{"formula": "the reaction CH3OH* → CH2OH* + H* on Mo(321) precovered with 6.3 Br per nm²", "case": "1.11 nm² cell", "xc": "optB88-vdW//rev-vdW-DF2", "remark": "the same calculation in rev-vdW-DF2 missed its lab check on clean surfaces' barriers; the layer rearranges into a higher form than its reference, and a lower one may exist; any barrier to entering the layer is left out", "energy of the transition state relative to the gas-phase reactant [eV]": 0.33}
{"formula": "monoclinic gallium oxide", "case": "(Fe_Ga + Ge_Ga) complex, charge +1, spin 5/2, on the Ga site with 4 O at a mean 1.84 Å and the Ga site with 6 O at a mean 2.00 Å, about C1 symmetry, nucleus: O with 2 Ga at 1.84 to 1.95 Å and 1 Fe at 1.93 Å, 1.93 Å from the atom with the most spin", "xc": "r²SCAN on HSE06 geometries", "quadrupole coupling eQVzz/h of ¹⁷O [MHz]": 4.00, "net spin on the atom (in its Voronoi cell) [electrons]": 0.177}